Calculated properties

DFT-PBEsol predicts that Ni3RhCa2Sb4 [P-4m2, #115] has an electronic DOS in a window of about ±0.4 eV centered on the Fermi energy of 0.601 states/eV per atom.
optB88-vdW gives ordered Ti5Ta0.5Nb0.5 [C2/m, #12] an electronic DOS in a window of about ±0.4 eV centered on the Fermi energy of 1.620 states/eV per atom.
r2SCAN+D3(BJ)-ATM predicts that a neutral vacancy on the Ti sublattice in Al4Pt2TaTi [Pmm2, #25] (simulation box of 32 atoms) has an electronic DOS in a window of about ±0.4 eV centered on the Fermi energy of 0.561 states/eV per atom.
BEEF-vdW predicts that Fe substituting for Nb in Nb3S4 [P63/m] (16.7% Fe) has an electronic DOS in a window of about ±0.4 eV centered on the Fermi energy of 0.425 states/eV per atom, a near-EF spin polarization of -4.05 %, a total spin moment per cell of 2.47 μB and a maximum spin magnetic moment on a single atom of 2.716 μB.